crystal  case  functional  remark  result
adsorbate-free α-Al2O3(0001)  ordered monolayer of the thiol C2H6S (R-SH → RS* + H*, R = ethyl, H* on a surface anion), packing density 5.11 molecules/nm², 1 per supercell  optB88-vdW on rev-vdW-DF2 geometries  not checked against measurements  reaction energy per molecule (from the uncoated surface and the gas, negative if favourable) -1.68 eV
clean cobalt (0001) surface  ordered monolayer of the amine C12H27N (R-NH2 → RNH2*, R = dodecyl), packing density 3.81 molecules/nm², 1 per supercell  optB88-vdW on rev-vdW-DF2 geometries  not checked against measurements  reaction energy per molecule (from the uncoated surface and the gas, negative if favourable) -2.14 eV
bare Mo(110)  ordered monolayer of the phosphonic acid C6H6F9O3P (R-PO(OH)2 → RPO3H* + ½ H2, R = 1H,1H,2H,2H-perfluorohexyl), 2.86 molecules per nm², 1 per cell  r²SCAN+rVV10 on rev-vdW-DF2 geometries  not checked against measurements  reaction energy per molecule (from the uncoated surface and the gas, negative if favourable) -3.38 eV; work function of the uncoated surface 4.76 eV
(2×1) phase of H on Si(100) with all dimers doubly occupied (one H per dimer atom)  ordered monolayer of the alkene C13H24 (Si-H* + R-CH=CH2 → Si-CH2CH2R*, R = undec-10-enyl), packing density 3.38 molecules/nm², 2 per supercell  optB88-vdW on rev-vdW-DF2 geometries  not checked against measurements  reaction energy per molecule (from the uncoated surface and the gas, negative if favourable) -2.64 eV
bare Cu(111)  ordered monolayer of the alkyne C6H10 (R-C≡CH → RCC* + ½ H2, R = butyl), 3.64 molecules per nm², 1 per cell  r²SCAN+rVV10 on rev-vdW-DF2 geometries  not checked against measurements  reaction energy per molecule (from the uncoated surface and the gas, negative if favourable) -1.27 eV; work function of the uncoated surface 4.95 eV
unmodified HfO2(-111) in the monoclinic phase  ordered monolayer of the alcohol C8H18O (R-OH → RO* + H*, R = octyl, H* on a surface anion), packing density 4.58 molecules/nm², 2 per supercell  rev-vdW-DF2  not checked against measurements; protons moved, so the layer isn't quite the equation's product  reaction energy per molecule (from the uncoated surface and the gas, negative if favourable) -1.94 eV; reaction energy per area (from the uncoated surface and the gas, negative if favourable) -8.9 eV/nm²
pristine anatase TiO2(101)  ordered monolayer of the carboxylic acid C5H10O2 (R-COOH → RCOO* + H*, R = butyl, H* on a surface anion), packing density 5.17 molecules/nm², 2 per supercell  rev-vdW-DF2  not checked against measurements; protons moved, so the layer isn't quite the equation's product  reaction energy per molecule (from the uncoated surface and the gas, negative if favourable) -1.48 eV; reaction energy per area (from the uncoated surface and the gas, negative if favourable) -7.7 eV/nm²
clean tungsten (110) surface  ordered monolayer of the carboxylic acid C3H6O2 (R-COOH → RCOO* + ½ H2, R = ethyl), packing density 4.72 molecules/nm², 1 per supercell  optB88-vdW on rev-vdW-DF2 geometries  not checked against measurements  reaction energy per molecule (from the uncoated surface and the gas, negative if favourable) -2.46 eV